3R-TaS2 [R3m]
functional: DFT-LDA
total DOS at the Fermi energy: 0.785 states/eV per atom
⟨v_F⟩: 2.790 10⁵ m/s

half-Heusler LiAuSb, ε_[110] = +3%, uniaxial
functional: GGA-PBE
total DOS at the Fermi energy: 0.439 states/eV per atom
⟨v_F⟩: 7.629 10⁵ m/s
energy relative to the unstrained structure: 1.679 meV per atom
applied uniaxial stress (σ > 0 for tension): 0.985 GPa

WC-type VN
functional: DFT-LDA
total DOS at the Fermi energy: 0.145 states/eV per atom

ZrCl [F-43m]
functional: DFT-LDA
total DOS at the Fermi energy: 1.406 states/eV per atom
ΔE relative to R-3m: 1028 meV per atom

YNb [R-3m]
functional: GGA-PBE
total DOS at the Fermi energy: 1.302 states/eV per atom
⟨v_F⟩: 4.496 10⁵ m/s
ΔE relative to P-6m2: 7.80 meV per atom

Mn6IrPt [P-6m2]
functional: GGA-PBE
total DOS at the Fermi energy: 0.781 states/eV per atom
Voigt–Reuss–Hill shear modulus: 156.8 GPa
Hill-averaged Young's modulus: 396.4 GPa
stiffness matrix element C11: 468.5 GPa
stiffness matrix element C12: 193.4 GPa
stiffness matrix element C13: 157.7 GPa

MoVSi2 [Cmmm], constrained to the TiVSi2 lattice
functional: LDA (VWN)
total DOS at the Fermi energy: 0.830 states/eV per atom
⟨v_F⟩: 4.687 10⁵ m/s

CoNi2Si6 [Immm], ε_biax = +0.75% in the (001) plane
functional: GGA-PBEsol
total DOS at the Fermi energy: 0.148 states/eV per atom
energy relative to the unstrained structure: 1.377 meV per atom
average in-plane stress (σ_xx + σ_yy)/2 (tensile > 0): 2.362 GPa

BaSnO2S [P4/mmm]
functional: r²SCAN+D3(BJ)
total DOS at the Fermi energy: 0.059 states/eV per atom

Zr2CN [P4/mmm], +2.25% uniaxial strain along [100]
functional: vdW-DF-cx
total DOS at the Fermi energy: 0.247 states/eV per atom
⟨v_F⟩: 7.932 10⁵ m/s
energy relative to the unstrained structure: 7.965 meV per atom
applied uniaxial stress (σ > 0 for tension): 9.013 GPa

NbMnCoTl [F-43m]
functional: DFT-LDA
remark: not the ground state
total DOS at the Fermi energy: 0.345 states/eV per atom
⟨v_F⟩: 1.527 10⁵ m/s
largest atomic spin magnetic moment: 0.000 Bohr magnetons

PtPdZn2 [Pmmm], -1% biaxial strain in the (001) plane
functional: WC
total DOS at the Fermi energy: 0.195 states/eV per atom
⟨v_F⟩: 11.43 10⁵ m/s
energy relative to the unstrained structure: 2.767 meV per atom
average in-plane stress (σ_xx + σ_yy)/2 (tensile > 0): -3.067 GPa